Computed values

ordered Ga0.5Al0.5Sb (space group P-4m2, tetragonal), Ni substituting for Ga, chemically ordered alloy, elemental reservoirs (Δμi = 0 for all species) | r2SCAN+rVV10 with HSE06 band edges (remark: not checked against measurements) | formation energy with Fermi level in mid gap 1.51 eV | most stable charge with Fermi level in mid gap -1 e
ordered In0.75Al0.25As (space group P-43m, cubic), Pb substituting for In, chemically ordered alloy, elemental reservoirs (Δμi = 0 for all species) | rev-vdW-DF2 with HSE06 band edges (remark: not checked against measurements) | formation energy with Fermi level in mid gap 0.93 eV | most stable charge with Fermi level in mid gap 1 e
Zn2SnO4 (space group P4122), Ru on Sn's site, with the pure elements as reservoirs | rev-vdW-DF2 with HSE06 band edges (remark: not checked against measurements) | formation energy with Fermi level in mid gap 2.06 eV | most stable charge with Fermi level in mid gap 1 e
MgZnO2 (space group Pmc21), Pb on Mg's site, an ordered alloy, with the pure elements as reservoirs | HSE06 hybrid DFT (remark: not checked against measurements) | formation energy with Fermi level in mid gap 4.75 eV | most stable charge with Fermi level in mid gap 1 e | formation energy with Fermi level at valence band top (charge +2) 1.30 eV | formation energy with Fermi level at valence band top (charge +1) 2.82 eV | formation energy with Fermi level at valence band top (charge 0) 4.82 eV
1T-HfS2 (space group P-3m1), Ni on Hf's site, with the pure elements as reservoirs | r2SCAN+rVV10 with HSE06 band edges (remark: not checked against measurements) | formation energy with Fermi level in mid gap 5.54 eV | most stable charge with Fermi level in mid gap -1 e
ordered Ga0.875Al0.125As (space group F-43m, cubic), Ni substituting for Ga, alloy with ordered site occupancy, 4a crystallographic site with 4 adjacent arsenic atoms, 2.46 Å away on average, μi set to the energy per atom of each pure element | rev-vdW-DF2 with HSE06 band edges (remark: not checked against measurements) | formation energy with Fermi level in mid gap 1.40 eV | most stable charge with Fermi level in mid gap -1 e
Al7BN8 (space group Cm, monoclinic), Nb substituting for B, chemically ordered alloy, elemental reservoirs (Δμi = 0 for all species) | r2SCAN with HSE06 band edges (remark: not converged with the cell's size; not checked against measurements) | formation energy with Fermi level in mid gap -0.08 eV | most stable charge with Fermi level in mid gap 2 e
ordered In0.25Al0.75P (space group P-43m, cubic), Fe substituting for Al, chemically ordered alloy, elemental reservoirs (Δμi = 0 for all species) | HSE06 hybrid DFT (remark: a hybrid suits this metal reservoir poorly; not checked against measurements) | formation energy with Fermi level in mid gap 1.49 eV | most stable charge with Fermi level in mid gap -1 e | formation energy with Fermi level at valence band top (charge 0) 1.74 eV | formation energy with Fermi level at valence band top (charge -1) 2.69 eV